First-principles data

## hexagonal Hf3N (space group P6322)
OFR2 results
average volume per atom: 17 Å^3/atom

## cubic Ca2PtAu (space group Fm-3m)
LDA results
average volume per atom: 20 Å^3/atom